First-principles data

With DFT-r2SCAN, we obtain for hexagonal Mg2MoCr3C2 (space group No. 194) a calculated band gap of 0.0 eV. With DFT-r2SCAN, we obtain for hexagonal Mg3ScN3 (space group No. 193) a calculated band gap of 1.7 eV.